formula	system	theory	remark	result
otherwise H-covered Si(111)	reaction SiH3Cl(g) → SiH3* + Cl* (dissociative adsorption) at two neighbouring top atoms (bare Si and bare Si), 1.15 nm² cell	RPBE//r2SCAN+rVV10	not checked against measurements	ΔE<sub>ads</sub> before reaction (negative if bound) 0.16 eV; reaction energy with the separated reactants as the zero of energy, to the product -2.01 eV
α-cristobalite SiO<sub>2</sub>(101) with single silanols (one OH per surface Si) at 4.9 per nm²	reaction O-Hf(OEt)3* + H2O → O-Hf(OH)(OEt)2* + EtOH (co-reactant's ligand exchange; following O-H* + Hf(OEt)4 → O-Hf(OEt)3* + EtOH; the grafted Hf is bonded to one O and one OH of the surface), 1.63 nm² cell	HSE06-D3(BJ)//r2SCAN+rVV10	not checked against measurements	ΔE<sub>ads</sub> before reaction (negative if bound) -0.79 eV; reaction energy ΔE, separated reactants → separated products 0.41 eV; reaction energy at the most stable site found, from separated reactants to separated products 0.11 eV; reaction energy ΔE, separated reactants → adsorbed products (before desorption) -0.65 eV; ΔE<sub>des</sub> of the gaseous product 1.07 eV
hydrogen-passivated silicon (110) surface outside the reaction site	reaction SiH2Cl2(g) → SiHCl2* + H* (dissociative adsorption) at two bonded surface atoms (bare Ge and bare Ge), 1.25 nm² cell	r2SCAN+rVV10	not checked against measurements	ΔE<sub>ads</sub> before reaction (negative if bound) -0.39 eV; reaction energy with the separated reactants as the zero of energy, to the product -1.85 eV